Formula & Symmetry & System & Method & PBEsol energy above the lower-energy polymorph reported for this attempt [meV atom⁻¹] \\
\hline
Al₂CaO₄ & P2₁, No. 4 & compare: structure & PBEsol against the same structure relaxed again & 47 \\